{"compound": "CsKSiH6", "space_group": "F-43m", "system": "(110) surface, 11.4 Å film", "method": "PBEsol", "EA [eV]": 2.2}
{"compound": "F2HTl", "system": "(100)-oriented slab, film thickness ~9 Å, plane indexed on the ordered lattice", "method": "PBEsol", "EA [eV]": 3.3}
{"compound": "Cl5Fr2MoO(1 0 0)", "space_group": "#107", "system": "10.9 Å slab", "method": "r²SCAN", "EA [eV]": 4.5}
{"compound": "ClF2K(11-20)", "space_group": "#166", "system": "6.5 Å slab", "method": "r2SCAN+D3(BJ)-ATM", "EA [eV]": 2.9}
{"compound": "Sc3AlN4", "space_group": "Pmmn", "system": "(010) surface, 11.1 Å film", "method": "r²SCAN", "EA [eV]": 3.1}
{"compound": "Se6Sn2Zr", "space_group": "#148", "system": "2D form, 3-layer stack", "method": "r²SCAN", "EA [eV]": 5.8}
{"compound": "BaClNSr(11-20)", "space_group": "#160", "system": "15.7 Å slab", "method": "PBEsol", "EA [eV]": 1.4}
{"compound": "orthorhombic bismuth manganite(1 0 0)", "system": "11.2 Å slab", "method": "HSE06", "EA [eV]": 4.3}
{"compound": "BeZnTe2", "space_group": "Cm", "system": "(010) surface, 10.3 Å film", "method": "SCAN+rVV10", "EA [eV]": 3.4}
{"compound": "CdHg4SSe4(0 1 0)", "space_group": "#44", "system": "8.6 Å slab", "method": "HSE06", "EA [eV]": 4.5}
{"compound": "Al2CaTe4", "system": "(100)-oriented slab, film thickness ~12 Å, plane indexed on the ordered lattice", "method": "LDA", "EA [eV]": 4.2}
{"compound": "Cl6Fr2InSc(1 1 0)", "space_group": "#225", "system": "11.6 Å slab", "method": "HSEsol", "EA [eV]": 2.8}
{"compound": "BaS3", "space_group": "Aea2", "system": "(100) surface, 6.8 Å film", "method": "HSE06", "EA [eV]": 2.8}
{"compound": "RbNaMgO2", "space_group": "C2/c", "system": "(001) surface, 9.3 Å film", "method": "r2SCAN+D3(BJ)", "EA [eV]": 1.5}
{"compound": "CuS2C2O6F6", "space_group": "P-1", "system": "sheet, 2 layers", "method": "rVV10", "EA [eV]": 6.5}
{"compound": "MgLuAlO4", "space_group": "R3m", "system": "(11-20) surface, 6.7 Å film", "method": "r2SCAN+D3(BJ)", "EA [eV]": 1.8}
{"compound": "CsKS(1 0 0)", "space_group": "#129", "system": "12.6 Å slab", "method": "r2SCAN+D3(BJ)", "EA [eV]": 0.9}
{"compound": "Ag2Ba2S2Se(0 0 1)", "space_group": "#12", "system": "11.9 Å slab", "method": "HLE16", "EA [eV]": 2.9}
{"compound": "CuIrS2(1 0 0)", "space_group": "#12", "system": "17.5 Å slab", "method": "HSE06", "EA [eV]": 2.9}
{"compound": "Br6Ca2Pb", "system": "2D form", "method": "PBEsol", "EA [eV]": 3.4}
{"compound": "BiFS(11-20)", "space_group": "#186", "system": "8.1 Å slab", "method": "r2SCAN+rVV10", "EA [eV]": 3.5}
{"compound": "calcium nitride(11-20)", "space_group": "#164", "system": "9.6 Å slab", "method": "r²SCAN", "EA [eV]": 2.0}
{"compound": "Cd2Mg2S3Te(11-20)", "space_group": "#160", "system": "6.3 Å slab", "method": "HSE06", "EA [eV]": 3.4}
{"compound": "ordered In0.5Ga0.5P(11-20)", "space_group": "#166", "system": "6.0 Å slab", "method": "HISS+SOC", "EA [eV]": 4.6}